Calculated properties

Cs2RuBrCl5 in I4mm; LDA (remark: doubtful: it includes the strain energy of another functional's geometry); E_f: -1.41 eV atom⁻¹